Computed values

Sc3AlN4 in C2/m, neutral Sc vacancy (site 1 of 2), 32-atom cell, from the pure elements by WC (remark: doubtful: it includes the strain energy of another functional's geometry) -> E_f 9.41 eV
monoclinic VSnS4 in C2/m, two-dimensional crystal, 2L by r2SCAN+rVV10 (remark: doubtful: the cells may differ in a second way, such as a distortion that only some of them made, so their differences needn't come from the stated change) -> workfunction 6.32 eV
cubic Na6MnCl8 in Fm-3m, neutral V_Cl (6-fold site), 30-atom host supercell by DFT (PBEsol) -> largest atomic spin magnetic moment 4.291 μB
tetragonal HfZr2TiO8 in I-4, neutral V_Zr (4-fold site), 24-atom host supercell by DFT (PBEsol) (remark: doubtful: the moment doesn't fit the electron count, so bands are partly filled on this k-mesh) -> calculated largest energy gap near the Fermi level 2.914 eV, calculated highest occupied to lowest unoccupied eigenvalue gap 0.000 eV
orthorhombic HfNb2CN2 in Immm by PET-OMat-S (machine-learned potential) -> shear modulus (VRH average) 116.3 GPa, E_Hill 304.1 GPa
trigonal AlB2P2As(11-20) surface in P3m1, 5.0-Å-thick slab by r2SCAN meta-GGA -> near-Fermi-level density of states (DOS, window half-width ≈ 0.2 eV) 0.309 states/eV per atom
rhombohedral ordered Ge0.25Sn0.375Si0.375 in R3m by WC -> calculated bandgap 0.00 eV
PbCdSSe in R3m by SevenNet-0 (machine-learned potential) -> c11 34.10 GPa, c12 34.36 GPa, c13 -7.06 GPa, c33 24.81 GPa, c44 3.03 GPa
rock-salt RbBr in Fm-3m, (110) surface, 4.8 Å film by r2SCAN meta-GGA (remark: doubtful: it includes the strain energy of another functional's geometry) -> surface energy γ 0.21 J/m²
rhombohedral Zn4Sn2SiGeO12 in R3 by MACE-MPA-0+D3(BJ) (machine-learned potential) -> cell volume per atom 10.3 Å³ per atom
orthorhombic ordered Mg0.6Zn0.4O(001) surface in Immm, 15.1-Å-thick slab by PBE0@PBE -> calculated min. direct gap 3.622 eV
MoCrB8 in P-1 by DFT (PBEsol) -> cell volume per atom 7.9 Å³ per atom